DFT results

MnFe₂Ni (P4/mmm) | GGA-PBEsol (remark: doubtful) | magnetic moment 0.70 μB per atom
Mn2Fe5Pd (P4mm) | MGGAC | magnetic moment 2.41 μB per atom
HfFePb₂O₆ (Fm3̄m) | LAK | magnetic moment 0.40 μB per atom
FeIrPtGa (F4̄3m) | PBEsol+SOC | magnetic moment 0.86 μB per atom